a bilayer of GaSe-type Ga2SeTe (Te-Ga-Ga-Se from the bottom) on GaSe-type Ga2SeTe (Se-Ga-Ga-Te from the bottom) with its upper layer shifted 1/6 of the cell's long diagonal from AbbA AccA stacking (sites lettered from the bottom, anions in capitals, AbbA BaaB is at 1/3) was studied in r2SCAN+rVV10 (remark: not checked against measurements), where its energy vs. the AbbA BaaB stacking equals 48.43 meV per unit cell and its distance from the top atomic plane of the lower layer to the bottom atomic plane of the upper layer equals 3.996 Å.
Within optB86b-vdW, an AbbA CbbC Ga<sub>2</sub>SSe homobilayer of GaSe-type layers, sequence S-Ga-Ga-Se / Se-Ga-Ga-S from the bottom up (stacking sequence read from the bottom up, capital letters denote anions) (remark: not checked against measurements; sensitive to the choice of valence shells) is found to have an energy vs. the AbbA BaaB stacking of 2.29 meV per unit cell and a distance from the top atomic plane of the lower layer to the bottom atomic plane of the upper layer of 3.243 Å.